First-principles data

Task: estimate the r2SCAN with HSE06 band edges result for Ti2Pd3 on CdSe(10-10) (remark: this method failed its lab check).
Answer: Schottky barrier Φn -0.10 eV and Schottky barrier Φp 1.52 eV

Task: estimate the DFT-r2SCAN result for the zinc oxide (101̄0)–trinickel silicide interface.
Answer: interfacial energy γ 1.09 J/m^2

Q: What does r2SCAN+rVV10 with HSE06 band edges give for the orthorhombic disilicon dinitride oxide (110)/orthorhombic calcium metaniobate (010) heterojunction?
A: The VBO (Si₂N₂O relative to CaNb₂O₆) is 1.74 eV and the CBO (Si₂N₂O relative to CaNb₂O₆) is 3.11 eV.

Q: What does r2SCAN+rVV10 give for I-42d ZnGeAs2(100) on F-43m ZnSe(100), fit 2?
A: The ideal work of adhesion is 1.51 J/m^2, the minimum film–substrate interatomic distance is 2.38 Å and the interface dipole is 0.07 eV.

Q: What does r2SCAN+rVV10 with HSE06 band edges give for tetragonal digallium pentatelluride (121) with a monoclinic hafnium tritelluride (001) overlayer (remark: this method failed a lab check: a barrier's change between two metals on one substrate)?
A: The Schottky barrier Φn is 0.93 eV and the Schottky barrier Φp is 0.57 eV.

Task: estimate the r2SCAN+rVV10 result for Fm-3m GdSb(100) on P-3m1 ZrS2(0001) (remark: this method failed a lab check: work of separation).
Answer: ideal work of separation (W_sep) 0.53 J/m^2

Task: estimate the r2SCAN+rVV10 with HSE06 band edges result for orthorhombic La₃TaO₇(110) with a cubic cobalt(110) overlayer (remark: this method failed a lab check: a barrier's change between two metals on one substrate).
Answer: Schottky barrier Φn 1.49 eV and Schottky barrier Φp 3.44 eV

Q: What does r2SCAN+rVV10 with HSE06 band edges give for orthorhombic phosphorus pentoxide (100) with a cubic lanthanum tristannide (110) overlayer (remark: this method failed a lab check: a barrier's change between two metals on one substrate)?
A: The Schottky barrier Φn is 0.56 eV and the Schottky barrier Φp is 7.05 eV.

Q: What does DFT-r2SCAN give for the CdZnTe₂(001)–pentatantalum trisilicide interface?
A: The interfacial energy γ is 1.41 J/m^2.

Task: estimate the r2SCAN with HSE06 band edges result for Zr5Ge3 on SiGe(001).
Answer: Schottky barrier Φn 0.47 eV and Schottky barrier Φp 0.57 eV

Task: estimate the DFT-r2SCAN result for the InGaAs₂(110)–yttrium diboride interface.
Answer: interfacial energy γ 0.40 J/m^2

Q: What does r2SCAN+rVV10 give for Rh(001) on HfO2(−111) (baddeleyite structure) (remark: this method failed a lab check: a work of adhesion's change between two substrates)?
A: The separation work is 1.63 J/m^2, the Wad (capped at 2γ_metal) is 1.63 J/m^2 and the contact angle (CA) is 118 °.